Calculated properties

- LaHfTaO6 in P-31c, hole transport: r2SCAN+SOC Seebeck coefficient at 900 K (doping 1e+18 per cm³) 824 μV/K, Seebeck coefficient at 900 K (doping 1e+19 per cm³) 625 μV/K, Seebeck coefficient at 900 K (doping 1e+20 per cm³) 427 μV/K, Seebeck coefficient at 900 K (doping 1e+21 per cm³) 232 μV/K
- AgIn2SbTe2 in Cmc21: r2SCAN+rVV10 mean phonon frequency 103 cm-1, Debye temperature of the mean phonon frequency 197 K, widest phonon gap 18 cm-1, zero point energy 19.1 meV/atom, isochoric specific heat at 298 K 0.204 J/(g K)
- In3AsSe3 in Pmn21: HSE06+SOC undoped carriers of each sign (600 K) 1.3e+15 per cm³, undoped carriers of each sign (900 K) 6.3e+16 per cm³
- Sr2CaWN4 in Pmn21: r²SCAN electronic permittivity 4.63, ionic permittivity 5.49, refractive index 2.15, birefringence 0.037, reflectance below the gap 0.134, electronic polarisability 19.4 Å³ per formula unit